DFT results

Task: estimate the r2SCAN+rVV10 result for cesium cerium scandium sulfide (Cs3Ce2ScS6) in C2/m, no. 12.
Answer: energy separation to the next valence band of the same spin 0.00 eV and magnitude of the VBM offset between spin channels 2.00 eV

Task: estimate the DFT-HSE06 result for BaZnH4 in I41/amd.
Answer: calculated smallest valence-to-conduction band separation at the same k-point 3.41 eV and calculated band gap with SOC 2.94 eV